DFT results

At the PBEsol level, a freestanding sheet of ordered W₀.₅Mo₀.₅Te₂ shows an EA of 3.65 eV.

According to SCAN, a freestanding sheet of GST124 (GeSb₂Te₄) (remark: doubtful) has an EA of 4.91 eV.

According to PBE, a freestanding sheet of Bi₂Sb₄Se₆Te₃ (biaxial in-plane strain ε = -1.2%) has an EA of 4.67 eV.

At the PBE level, a freestanding sheet of MoSTe (remark: doubtful) shows an EA of 5.19 eV.

According to LDA, a freestanding sheet of ordered SiAs₀.₅P₀.₅ (biaxial in-plane strain ε = +4%) (remark: doubtful) has an EA of 4.50 eV.

At the r²SCAN level, a freestanding sheet of vanadium pentoxide (V₂O₅) (uniaxial strain εxx = -1.5%, x ∥ shortest lattice vector) shows an EA of 6.63 eV.

At the RPBE level, a sheet of CrGaS2Br2 shows an EA of 5.73 eV.

According to PW91, a freestanding sheet of GeBi₂Te₄ (εxx = +2%, other strain components zero, x ∥ shortest lattice vector) has an EA of 4.35 eV.